[r²SCAN+rVV10] bare Cu2O(111), reaction SiMe3(NMe2) → SiMe3* + NMe2* (dissociative adsorption), 1.24 nm² cell (remark: the reference surface relaxed to a lower form): bond distance of the new Si-O bond in the product state = 1.71 Å, bond distance of the new N-Cu bond in the product state = 1.82 Å
[RPA+rSE@PBEsol//r²SCAN+rVV10] SiCl4 on the (101) surface of α-cristobalite SiO2 carrying 4.9 OCH3 groups per nm², molecular adsorbate, areal density 0.61 nm⁻² (remark: not checked against measurements; distant slab atoms move, so it may depend on the cell's size; at best metastable, as a reacted form is lower in r2SCAN+rVV10): adsorption energy, negative when adsorption is favourable = -0.36 eV
[r²SCAN-D4//ωB97X-D3(BJ)] gas-phase dissociative ionization e⁻ + SiH2(NHtBu) → SiH2⁺ + NHtBu + 2 e⁻ (remark: not checked against measurements): thermodynamic threshold (T = 0 K) = 12.25 eV
[rev-vdW-DF2] one Pb atom on free-standing monolayer 1H-TaS2 with two S vacancies, one in each face and as close as they can be, where it lands: Bader charge of Pb = 0.62 e, Hirshfeld spin moment of Pb = 0.00 Bohr magnetons, M_tot = 0 Bohr magnetons, closest Pb–Ta distance = 3.19 Å
[PBE0-D3(BJ)//ωB97X-D3(BJ)] gas-phase DEA channel InF3(C2H4) + e⁻ → InF3⁻ + C2H4 (remark: not checked against measurements): thermodynamic threshold (T = 0 K) = -1.73 eV
[HSE06 on r²SCAN+rVV10 geometries] antipolar orthorhombic (Pbca) ZrO2 with Sr on 6.25% of the cation sites and compensating vacancies on 3.12% of the O sites, with the dopants filling adjacent cation planes in turn, normal to the polar phase's c axis, no external stress, supercell composition Zr30Sr2O62 (remark: not checked against measurements): calculated energy gap (counting any defect levels) = 5.2 eV
[r2SCAN] a stack of orthorhombic Hf0.5Zr0.5O2 between TiN(111) electrodes with 5.6 more O per nm², interface 2 (remark: one small model of the interface; the same calculation in HSE06 failed its lab check on electron barriers): hole barrier height from the Fermi level to the oxide VBM = 3.71 eV
[rev-vdW-DF2] H adsorbed on Ir(111), 1.7 H atoms per nm², energetically preferred site (remark: this method missed its lab check on pure metals): chemisorption energy of hydrogen (reference: 0.5 H2 gas, exothermic negative) = -0.48 eV
[rev-vdW-DF2] an adlayer of CH3 on Si-terminated tetragonal MoSi2(112), 1.24 nm² cell: WF at 0.8 per nm² = 4.44 eV, layer-averaged Bader charge of the adsorbates at a surface density of 0.8 nm⁻² = -0.63 e, WF at 3.2 per nm² = 4.24 eV, layer-averaged Bader charge of the adsorbates at a surface density of 3.2 nm⁻² = -0.64 e, WF at 4.8 per nm² = 4.20 eV, layer-averaged Bader charge of the adsorbates at a surface density of 4.8 nm⁻² = -0.65 e
[r²SCAN-D4//PBE0-D3(BJ)] gas-phase reaction AsMe3 + HF → AsMe2F + CH4: reaction enthalpy at 298 K = -62.6 kJ/mol
[r²SCAN+rVV10//rev-vdW-DF2] CH3N(CH)CH2CN(CH3)CH3* dissociation to CH3N(C)CH2CN(CH3)CH3* + H* at the (111) surface of nickel (remark: not checked against measurements): surface reaction energy ΔE, each adsorbate in its own cell = -0.40 eV
[r2SCAN] a regular Hf-O bond near the interface of amorphous HfO2 on amorphous InGaZn4O7, 0.9 Å into the amorphous HfO2 from interface 1, total charge 0, reaction: Hf-O + H2 → Hf-H + H-O (remark: one path at one site in one model; not checked against measurements): ETS − EFS = 0.81 eV